Calculated properties

compound  space group  method  result
CaMnBr$_{4}$  C2/m, no. 12  r²SCAN+U+rVV10  electrons per atom (filled shells, Mn 3d) 5.2; band centre from the valence band top (filled shells, Mn 3d) -3.10 eV; electrons per atom (filled shells, Br 4p) 5.6; band centre from the valence band top (filled shells, Br 4p) -1.79 eV
Zr$_{5}$Zn$_{2}$  C2/c, no. 15  r2SCAN meta-GGA  electrons per atom (filled shells, Zr 4d) 3.3; band centre from the Fermi level (filled shells, Zr 4d) -1.52 eV; electrons per atom (filled shells, Zn 3d) 9.9; band centre from the Fermi level (filled shells, Zn 3d) -7.17 eV
YNi4ZnGa2  R-3m  r2SCAN meta-GGA  electrons per atom (filled shells, Ga 4s) 1.3; band centre from the Fermi level (filled shells, Ga 4s) -7.23 eV; electrons per atom (filled shells, Ga 4p) 2.7; band centre from the Fermi level (filled shells, Ga 4p) -3.43 eV
Sr$_{4}$BiO(PO$_{4}$)$_{3}$  P2$_{1}$/m, no. 11  r2SCAN meta-GGA  electrons per atom (filled shells, Bi 6s) 1.9; band centre from the valence band top (filled shells, Bi 6s) -7.86 eV; electrons per atom (filled shells, Bi 6p) 1.3; band centre from the valence band top (filled shells, Bi 6p) -3.33 eV; electrons per atom (filled shells, P 3p) 1.0; band centre from the valence band top (filled shells, P 3p) -5.24 eV
monoclinic Gd$_{2}$W$_{3}$O$_{12}$  -  r2SCAN meta-GGA  electrons per atom (filled shells, Gd 5d) 1.1; band centre from the valence band top (filled shells, Gd 5d) -2.93 eV; electrons per atom (filled shells, Gd 4f) 7.0; band centre from the valence band top (filled shells, Gd 4f) -2.11 eV; electrons per atom (filled shells, W 5d) 3.1; band centre from the valence band top (filled shells, W 5d) -3.77 eV
Mn2NbV3O12  Pm  r²SCAN+U  electrons per atom (filled shells, O 2p) 4.8; band centre from the valence band top (filled shells, O 2p) -3.89 eV
Cr3Sb(PO4)6  P1  r²SCAN+U  electrons per atom (filled shells, P 3p) 1.0; band centre from the valence band top (filled shells, P 3p) -5.57 eV; electrons per atom (filled shells, O 2p) 5.0; band centre from the valence band top (filled shells, O 2p) -3.34 eV
CoRuIr4  Cmc21  r2SCAN meta-GGA  electrons per atom (filled shells, Co 3d) 7.7; band centre from the Fermi level (filled shells, Co 3d) -2.54 eV; electrons per atom (filled shells, Ru 4d) 7.2; band centre from the Fermi level (filled shells, Ru 4d) -3.22 eV; electrons per atom (filled shells, Ir 5d) 7.8; band centre from the Fermi level (filled shells, Ir 5d) -3.89 eV